Computed values

LiNbO2 [P6_3/mmc] (+2.4% biaxial strain parallel to (11-20)) was studied in DFT (PBEsol), where its minimum optical phonon frequency ω_min at the Γ point (imaginary modes negative) equals 58.71 cm-1.
Within DFT (r2SCAN), Ga3P2As [Imm2] is found to have an average volume per atom of 21.0 Å³ per atom.
ScAlO3 [R32] was studied in DFT (r2SCAN), where its minimum optical phonon frequency ω_min at the Γ point (imaginary modes negative) equals 212.2 cm-1, its direction-averaged lattice contribution to the thermal conductivity at 300 K equals 10.75 W m-1 K-1, its phonon thermal conductivity perpendicular to the c-axis at 300 K equals 11.25 W m-1 K-1, its c-axis lattice thermal conductivity at 300 K equals 9.754 W m-1 K-1 and its Tr(κL)/3 at 300 K with zero isotopic mass variance equals 10.76 W m-1 K-1.
Within DFT (PBEsol), MgZr3N [Pmmm] (under 4 GPa) is found to have an average volume per atom of 17.9 Å³ per atom.